Simulation summary

Formula, Space group, System, Functional, Computed band-gap energy [eV]
ScAlO₃ (scandium aluminate), C2/m, "-2.25% biaxial strain in the (001) plane, other dimensions held", PBEsol, 3.94
TiSiO4, P-6m2, -, HSE06, 5.80
GaAlNP, Pmm2, "+1% biaxial strain in the (001) plane, other dimensions held", PBEsol, 0.00
BaIn₂, P4/nmm, -1.5% uniaxial strain along [110], HSE06, 0.00